We ran GGA-PBEsol on the (100) facet of FePtNi<sub>2</sub> (space group I4/mmm, no. 139) (3.6 Å film) and found that its WF is 5.01 eV. We ran HSE06 hybrid DFT on Zn<sub>6</sub>S<sub>5</sub>Se (space group P31m, no. 157) and found that its calculated widest DOS gap near the Fermi level E<sub>F</sub> is 3.239 eV and its calculated ε(lowest unoccupied) − ε(highest occupied) is 3.239 eV. We ran GGA-PBEsol on the (11-20) facet of GdZnPO (space group R-3m, no. 166) (9.7 Å film) and found that its net magnetic moment μ is 1.75 μB/atom. When the F<sub>O</sub> defect (site 2 of 3) in Ba<sub>2</sub>SrTaO<sub>6</sub> (space group P2<sub>1</sub>/c, no. 14) (1 in 24) is calculated with HSEsol, the DOS within ~0.4 eV of E<sub>F</sub> is 0.524 states/eV per atom. We ran MEAM (force field) on the (10-10) facet of CoPt<sub>5</sub> (space group P-62m, no. 189) (8.2 Å film) and found that its surface energy is 2.32 J/m^2. When the Cd<sub>Sc</sub> defect in Sc<sub>2</sub>SbBi (space group P6<sub>3</sub>/mmc, no. 194) (1 in 16) is calculated with HSE06 hybrid DFT, the DOS within ~0.4 eV of E<sub>F</sub> is 0.149 states/eV per atom. When the (001) facet of MgZrSb (space group I4/mmm, no. 139) (14.7 Å film) is calculated with GGA-PBEsol, the surface energy is 0.61 J/m^2. When the (110) surface of half-Heusler ScNiBi (space group F-43m) (6.5 Å film) is calculated with r2SCAN meta-GGA, the calculated band-gap energy is 0.00 eV.